Simulation summary

Crystal	Space group	Functional	Magnetization M [μB/atom]
C8 Fe1 Nb4 Sc3	R-3m	DFT (PBEsol)	0.0